| formula | space group | theory | remark | result |
|---|---|---|---|---|
| Al2ScYO6 | Imm2, #44 | SevenNet-l3i5 (machine-learned potential) | doubtful: the cell and its end members may not have kept one structure | energy of mixing from YAlO3 and ScAlO3 in the Imma structure 12.65 meV/atom |
| wurtzite AlAs | P6_3mc, #186 | GGA-PBE | - | lattice constant a 4.049 Å; lattice constant c 6.646 Å |
| TaSi2C2Sn | P3m1 | PET-OMat-S (machine-learned potential) | - | volume 14.4 Å³/atom |
| TaNbVN3 | P3m1 | DFT-LDA | - | density of states within about 0.4 eV of the Fermi level 0.154 states/eV per atom |